DFT results

MgCdZn2TeSe3 (Pm); SOGGA (remark: doubtful: it includes the strain energy of another functional's geometry); energy of mixing from MgCdZn2Te4 and MgCdZn2Se4 in the R3m structure: 33.97 meV/atom